{"formula": "In4AlGaP6", "sg": "#1", "xc": "PBE+D4", "remark": "doubtful: it includes the strain energy of another functional's geometry", "mixing energy relative to In2GaP3 and In2AlP3 in the Cm structure [meV atom⁻¹]": 0.573}